| Crystal | Case | Method | Eckart tunneling factor at the highest transition state (100 °C) | Eckart tunneling factor at the highest transition state (200 °C) | Eckart tunneling factor at the highest transition state (300 °C) | Eckart tunneling factor at the highest transition state (400 °C) |
|---|---|---|---|---|---|---|
| gas-phase reaction Si(CH3)3(OCH3) + Si(O)(OSiH3)3 → Si(CH2)(CH3)2(OCH3) + Si(OH)(OSiH3)3 | second reactant: a molecular model of a non-bridging oxygen, which is an Si-O radical; surface modeled: silica | ωB97M-V//ωB97X-D3(BJ) | 1 | 1 | 1 | 1 |
| gas-phase abstraction pathway from WOCl4 + H to WOCl3 + HCl | - | ωB97M-V//ωB97X-D3(BJ) | 1.3 | 1.2 | 1.1 | 1.1 |